DFT results

Hydridodimethylaluminium adsorbed on a full inhibitor layer of (dimethylamino)trimethylsilane (bound by SiMe3(NMe2) + H* → SiC3H9* + C2H7N; 2.8 per nm²), less one molecule per cell, on non-crystalline SiO2 with 4.1 surface OH groups per square nanometer (1.45 nm² cell) was studied in rev-vdW-DF2//r2SCAN+rVV10 (remark: not checked against measurements; one patch of a glass that a learned potential made; the slab has a lower form), where its molecular adsorption energy (negative if bound) equals -0.83 eV.

Within rev-vdW-DF2//r2SCAN+rVV10, H2 adsorbed on a full inhibitor layer of thiophene (bound by thiophene → C4H3S* + ½ H2; 4.7 per nm²) on bare Cu(111) surface (1.48 nm² cell) (remark: r2SCAN+rVV10 missed its lab check on layers' densities and losses) is found to have a molecular adsorption energy (negative if bound) of -0.05 eV.